First-principles data

At the transition-state theory on rev-vdW-DF2//r2SCAN+rVV10 (no better than guessing on published processes) level, the initial uptake of tetrakis(dimethylamido)zirconium after the inhibitor bis(dimethylamino)dimethylsilane (100 Pa; a full layer wherever it stays) on bare W(110) vs. a-SiO2 (4.1 OH/nm²) (p_precursor = 10 Pa) (remark: this method missed its lab check on sticking probabilities; first steps on ideal surfaces, not a film's selectivity; one patch of a glass that a learned potential made; the slab has a lower form; this approach missed its lab check on selectivity; uptake on SiO2 may be too high; uptake on W(110) may be too high) shows an orders of magnitude by which uptake on W(110) is faster than on SiO2 at 150 °C of -10.3 and an orders of magnitude by which uptake on W(110) is faster than on SiO2 at 250 °C of -8.7.